crystal; symmetry; system; functional; remark; result
Pb3Nb2TiO9; P-3m1; -; HISS; -; density of electronic states g(E) within roughly 0.4 eV on either side of the Fermi level 0.262 states/eV per atom
KNaBeGeF6; R3; -; r2SCAN; -; calculated E_gap 5.31 eV
SrTeWO6; P3; -; MS2; -; calculated E_gap 3.07 eV
MgAu2SnSe4; I-4; -; r2SCAN; -; "density 6.563 g/cm^3; ⟨dNN⟩ 2.588 Å; unit-cell parameter a 6.009 Å; lattice constant c 11.95 Å; average distance from the Au site to its 4 nearest neighbors 2.612 Å"
Ta5VPt2; P-4m2; alternating spin-up and spin-down (001) planes; r2SCAN; doubtful: it includes the strain energy of another functional's geometry; ΔE with respect to the FM-initialized state 44.60 meV per V atom
Pb3GeS4; Pmn2_1; -; HSE06; -; atomic volume 26.3 Å3/atom
MgHg3Se3Te; Amm2; -; PBEsol+D3(BJ); doubtful: it includes the strain energy of another functional's geometry; ΔEf -0.36 eV atom⁻¹
FeIr6Cu; P4/mmm; -2.4% uniaxial strain along [110]; HSE12s; -; calculated E_gap 0.00 eV
Sr3Zn2Sn2; Immm; under biaxial strain of +3% in the (001) plane, other dimensions fixed; r2SCAN; -; "density of electronic states g(E) within roughly 0.2 eV on either side of the Fermi level 0.368 states/eV per atom; strain energy 14.52 meV per atom; half-trace of the in-plane stress tensor (compression negative) 2.491 GPa"
SnCdTeSe; P4/mmm; under an applied pressure of 1 GPa; LDA; -; "density of electronic states g(E) within roughly 0.2 eV on either side of the Fermi level 0.181 states/eV per atom; average band velocity magnitude at EF 7.614 10⁵ m/s"
Cd3MgS2Te2; R3m; -; r2SCAN; -; ΔEf -0.79 eV atom⁻¹
Sc4WMn5; P4/mmm; spin-restricted; PBEsol; -; atomic volume 14.5 Å3/atom